crystal  method  remark  result
orthorhombic Ta3N5(001) on an orthorhombic Si2N2O(110) substrate  r2SCAN+rVV10 with HSE06 band edges  -  valence band offset of Ta3N5 with respect to Si2N2O 1.13 eV; conduction band offset of Ta3N5 with respect to Si2N2O -3.28 eV
amorphous Si0.6Ti0.4O2 on Si  dielectric-dependent PBE0  a learned potential made the glass; this method failed its lab check  calculated E_g,ins 7.066 eV
1L MoTe2 supported on Sn(101)  r2SCAN+rVV10  -  work per unit area to rigidly separate the interface 0.410 J m⁻²; interfacial separation d_int 3.298 Å; contact work function 4.168 eV; change in E_vac after adding the 2D layer 0.051 eV
P-3m1 SnSe2(0001) on Fm-3m PbTe(100)  r2SCAN+rVV10 with HSE06 band edges  -  valence band offset of SnSe2 with respect to PbTe -1.13 eV
Fm-3m ScN(100) on P42/nmc HfO2(001)  r2SCAN+rVV10  -  work of separation (WoS) 1.87 J m⁻²; shortest interfacial contact distance 2.05 Å; interface dipole barrier -1.81 eV
rhombohedral Zr3O(10-11) grown on tetragonal MoSi2(101)  r2SCAN+rVV10  -  work of separation (WoS) 3.65 J m⁻²; shortest interfacial contact distance 2.49 Å; contact potential -1.90 eV
Ba/F-terminated diamond(100)  DFT (r2SCAN)  -  energy per unit interface area -4.07 J m⁻²
interface between Ta3V and ZrO2  r2SCAN with HSE06 band edges  a learned potential made the glass; doubtful  p-type SBH 3.86 eV